- rhombohedral Ba4O3 in R-3m: r²SCAN, from the Fermi surface average plasma frequency 2.38 eV
- InSn2S4 in Cmmm: r²SCAN+rVV10, from the Fermi surface average plasma frequency 3.87 eV
- A15 Nb3Ga in Pm-3n: r²SCAN, from the Fermi surface average plasma frequency 4.58 eV
- orthorhombic ZrPdSb in Pnma: r²SCAN, from the Fermi surface average plasma frequency 2.49 eV
- orthorhombic Hf3AlN in Cmcm: r²SCAN, from the Fermi surface average plasma frequency 3.94 eV
- orthorhombic Mo2IrB2 in Pnnm: r²SCAN, from the Fermi surface average plasma frequency 3.41 eV
- tetragonal ZrIn in P4/mmm: r²SCAN, from the Fermi surface average plasma frequency 5.05 eV
- rhombohedral Li5ZnTl in R3m: r²SCAN, from the Fermi surface average plasma frequency 6.03 eV
- orthorhombic Ti4SiN2 in Cmcm: PBEsol, from the Fermi surface average plasma frequency 3.13 eV
- YMg2In3 in Immm: r²SCAN, from the Fermi surface average plasma frequency 3.31 eV
- orthorhombic Au4In3Sn in Pmm2: r²SCAN+rVV10, from the Fermi surface average plasma frequency 6.82 eV
- monoclinic PdSnAs in P21/c: r²SCAN+rVV10, from the Fermi surface average plasma frequency 2.69 eV
- orthorhombic Sc2GeSe in Cmcm: r²SCAN, from the Fermi surface average plasma frequency 2.81 eV
- trigonal Ba2Ta3O9 in P-3m1: r²SCAN, from the Fermi surface average plasma frequency 3.39 eV
- tetragonal AgIn2Se4 in I-4: r²SCAN+rVV10, from the Fermi surface average plasma frequency 2.44 eV
- monoclinic Bi4Sb3Te in Pm: r²SCAN+rVV10, from the Fermi surface average plasma frequency 5.08 eV